Simulation summary

C16H14O2 (space group P2_1, monoclinic) / r²SCAN+rVV10 / density of states effective mass for electrons 6.0 m_e / conduction band effective density of states N_c at 300 K 3.6e+20 per cm³ / energy separation to the next conduction band 0.00 eV / effective mass of a hole (m*_h) 17 m_e / valence band DOS mass 13 m_e / effective density of states for holes at T = 300 K 1.1e+21 per cm³
Co5TaTi4 (space group P4/mmm, tetragonal) / r2SCAN / saturation magnetization 0.47 T / spin polarization ratio at the Fermi level 66 %
AsOY2 (space group R-3m, rhombohedral) / r2SCAN / O 2p electron count per atom (filled states) 4.9 / occupied O 2p band centre relative to E_F -5.69 eV
HfRuSc (space group Amm2, orthorhombic) / r2SCAN / N(E_F) including spin-orbit coupling 0.62 per eV per atom / E_coh (SOC) 5.87 eV/atom
BaF6Sb (space group C2/m, monoclinic) / HSE06 / calculated minimum direct band gap 1.67 eV / bandgap calculated with spin–orbit coupling (SOC) 1.67 eV
Pd2Pt2S3Se (space group P-4m2, tetragonal) / r2SCAN / real relative permittivity (n² − k²) at 633 nm 14 / imaginary dielectric function ε_2(633 nm) 15
Ni3PtO2(BO3)2 (space group C2/m) / r²SCAN+U / absolute local spin moment on Ni including SOC 1.71 Bohr magnetons
three-layer Aurivillius Bi2La2O12Ti3 / r2SCAN / Ti–O nearest-neighbor distance 1.77 Å / Bi–O nearest-neighbor distance 2.29 Å / La–O nearest-neighbor distance 2.53 Å
In3SbSe2 (space group I4/mmm) / r²SCAN+rVV10 / absorption cross section per particle volume (C_abs/V) for a small sphere immersed in water, 400 to 700 nm 13 μm²/μm³ / absorption cross section per particle volume (C_abs/V) for a small sphere immersed in water, 700 to 1350 nm 9.7 μm²/μm³
PdRh3Zn4 (space group P4/mmm, tetragonal) / r2SCAN / ρλ along the worst axis 15.9 ×10⁻¹⁶ Ω m²
Ca2Ge3SiZn4 (space group P-4m2, tetragonal) / r2SCAN / N_3d(E_F) of Ca in states/(eV·Ca atom) 0.13 / N_3d(E_F) of Zn in states/(eV·Zn atom) 0.012 / N_4s(E_F) of Ge in states/(eV·Ge atom) 0.025 / N_4p(E_F) of Ge in states/(eV·Ge atom) 0.31 / N_3p(E_F) of Si in states/(eV·Si atom) 0.28
Ca4Sb2Te (space group I-42d) / r²SCAN+rVV10 / m_n* parallel to the (001) plane 1.4 m_e / conduction-band effective mass along c 1.4 m_e
double perovskite Ba2YSbO6 (space group Fm-3m) / r2SCAN / bulk modulus K 144 GPa
Rh9Ti2W (space group R3m, rhombohedral) / r2SCAN / absorption cross section per particle volume (C_abs/V) for a small sphere immersed in water, 400 to 700 nm 5.5 μm²/μm³ / absorption cross section per particle volume (C_abs/V) for a small sphere immersed in water, 700 to 1350 nm 3.2 μm²/μm³
Be13Er (space group Fm-3c, cubic) / r2SCAN / first-neighbor distance r(Be–Be) 2.14 Å / Er–Be nearest-neighbor distance 2.98 Å
Au5Al4 (space group Immm) / r2SCAN / modulus of rigidity 34.3 GPa / E 94.4 GPa / Poisson's ratio 0.38 / mass density 12.2 g/cm^3 / K 122 GPa / A_U 1.6
MgO2Zn (space group Pna2_1, orthorhombic) / r2SCAN / hole effective mass along [001] 3.4 m_e / m*_h,a 3.8 m_e / hole eff. mass (b direction) 4.5 m_e
BrCN3Y2 (space group Cmmm, orthorhombic) / r2SCAN / principal component of the electric field gradient at the carbon site -4.11 ×10²¹ V/m² / η of the EFG at C 0.02 / principal component of the electric field gradient at the bromine site -2.21 ×10²¹ V/m² / η of the EFG at Br 0.62 / magnitude of C_Q(Br) 16.5 MHz / highest Br NQR frequency 8.78 MHz
Al3Pu (space group Pm-3m, cubic) / r2SCAN / unscreened plasma frequency 1.95 eV / RMS Fermi velocity 1.88 ×10⁵ m/s / ρ_0λ product 29.3 ×10⁻¹⁶ Ω m²
Ir2MgNi (space group Cm, monoclinic) / r2SCAN / Ni 3d electron count per atom (filled states) 8.9 / occupied Ni 3d band centre relative to E_F -1.68 eV / Ir 5d electron count per atom (filled states) 8.1 / occupied Ir 5d band centre relative to E_F -3.41 eV
As2Cl6Hg (space group C2/c, monoclinic) / r²SCAN+rVV10 / N(E_F) including spin-orbit coupling 0.20 per eV per atom
CsTaCl6 (space group C2/c) / r²SCAN+rVV10 shifted to the HSE06 gap / refractive index in the long-wavelength limit 1.93 / high-frequency dielectric constant 3.72 / real part of the complex refractive index at 589 nm 2.00 / optical anisotropy Δn in the long-wavelength limit 0.011 / birefringence value (Δn) at λ = 589 nm 0.016 / Abbe coefficient 17
Ba2CuZn7 (space group P-4m2, tetragonal) / r2SCAN / CIELAB lightness L* 85 / color coordinate a* -2 / yellowness (b*) 4 / C* value in CIELAB color space 5
USiAsO (space group Pmmn) / r2SCAN / N(E_F) including spin-orbit coupling 0.33 per eV per atom